Calculated properties

regular Si-Si bond near the SiO$_{2}$/Si(001) interface (model 3), 1.6 Å into the Si from interface 1, total charge 0, reaction: Si-Si + HCl → Si-Cl + H-Si by HISS (remark: one path at one site in one model; more than one step, with one saddle converged; not checked against measurements) → E$_{a}$ (forward) 1.65 eV, reverse energy barrier 1.16 eV
Si dangling bond back-bonded to two Si and one O near the HfSiO$_{4}$/Si(001) interface, 0.7 Å into the Si from interface 1, the upper (001) face of Si against HfSiO4, total charge 0, reaction: Si-H + H′2 → Si-H′ + HH′ by HISS (remark: one path at one site in one model; the same calculation in HSE06 missed its lab check) → E$_{a}$ (forward) 2.24 eV
regular Si-O bond near the interface of nitrided SiO2 on Si0.75Ge0.25(110) strained to Si, 0.0 Å into the amorphous SiO2 from interface 1, total charge 0, reaction: among the atoms of Si-O + H2, a step that breaks H-H and forms Si-H and O-H by HISS (remark: one path at one site in one model; a more direct path may be much lower; not checked against measurements) → E$_{a}$ (forward) 1.91 eV, reverse energy barrier 0.70 eV
Ge dangling bond bonded to two Si atoms and one Ge atom near the interface between SiO$_{2}$ and fully relaxed Si$_{0.5}$Ge$_{0.5}$(001), 0.9 Å into the Si0.5Ge0.5 from interface 1, total charge 0, reaction: Ge-H → H in one of that atom's back bonds by r2SCAN meta-GGA (remark: one path at one site in one model; the same calculation in HSE06 missed its lab check) → E$_{a}$ (forward) 1.56 eV